Simulation summary

Compound & Space group & Case & Theory & Result \\
\hline
B$_{2}$NP & No. 156 & under +5.4% shear between [11$\bar{2}$0] and [1$\bar{1}$00] & PET-OMAD-S (machine-learned potential) & E$_{strain}$ 11.18 meV atom⁻¹; τ$_{shear}$ 7.129 GPa \\
ScAlN2 & P-4m2 & +2% biaxial strain in the (001) plane, other dimensions held & DFT-PBE & E$_{strain}$ 10.17 meV atom⁻¹; mean in-plane normal stress in the tension-positive convention 6.387 GPa \\
zinc-blende AlP & F-43m & -1.5% biaxial strain in the (001) plane & GFN1-xTB (tight binding) & E$_{strain}$ 3.136 meV atom⁻¹; mean in-plane normal stress in the tension-positive convention -1.609 GPa \\
AlInN$_{2}$ & No. 156 & biaxially strained by +0.8% in the (0001) plane & DFT-PBE & E$_{strain}$ 1.358 meV atom⁻¹; mean in-plane normal stress in the tension-positive convention 2.374 GPa \\
Si$_{3}$Sn & No. 156 & +2% biaxial strain in (0001), no Poisson relaxation & GFN1-xTB (tight binding) & E$_{strain}$ 9.212 meV atom⁻¹; mean in-plane normal stress in the tension-positive convention 2.917 GPa \\
hexagonal lanthanum oxide & - & -1% uniaxial strain parallel to [11$\bar{2}$0] & PET-MAD-S 1.6 (machine-learned potential) & E$_{strain}$ 0.333 meV atom⁻¹; uniaxial normal stress (compression negative) -0.635 GPa \\
antifluorite lithium telluride & - & +2.4% uniaxial strain parallel to [111] & PET-MAD-S 1.6 (machine-learned potential) & E$_{strain}$ 2.111 meV atom⁻¹; uniaxial normal stress (compression negative) 1.178 GPa \\
lonsdaleite silicon & - & +0.5% uniaxial strain parallel to [11$\bar{2}$0] & modified Tersoff (force field) & E$_{strain}$ 0.281 meV atom⁻¹; uniaxial normal stress (compression negative) 0.895 GPa \\
c-boron arsenide & - & biaxially strained by +2.4% in the (110) plane & DFT-r2SCAN & E$_{strain}$ 16.78 meV atom⁻¹; mean in-plane normal stress in the tension-positive convention 8.136 GPa \\
AlAs$_{2}$Ga & No. 156 & +2.4% uniaxial strain parallel to [0001] & revTPSS & E$_{strain}$ 5.455 meV atom⁻¹; uniaxial normal stress (compression negative) 3.105 GPa \\
Pd & Fm-3m & +1.5% biaxial strain in the (001) plane & GFN1-xTB (tight binding) & E$_{strain}$ -0.301 meV atom⁻¹; mean in-plane normal stress in the tension-positive convention 0.399 GPa \\
BGaNP & No. 156 & +3% biaxial strain in (0001), no Poisson relaxation & DFT-PBEsol & E$_{strain}$ 25.87 meV atom⁻¹; mean in-plane normal stress in the tension-positive convention 11.23 GPa \\